Simulation summary

Within r2SCAN, Ca2ZrO4 [No. 55] is found to have an electron density of states mass of 1.1 m_e, an effective density of conduction states at 300 K of 3.1e+19 per cm³, a distance to the next conduction band of 0.07 eV, a hole mass of 3.1 m_e, a hole density of states mass of 5.3 m_e and an effective density of valence states at 300 K of 3.1e+20 per cm³. Within r2SCAN, SrScSi4N7 [No. 186] is found to have an electron density of states mass of 1.2 m_e, an effective density of conduction states at 300 K of 3.4e+19 per cm³, a distance to the next conduction band of 0.04 eV, a hole mass of 1.9 m_e, a hole density of states mass of 5.6 m_e and an effective density of valence states at 300 K of 3.3e+20 per cm³.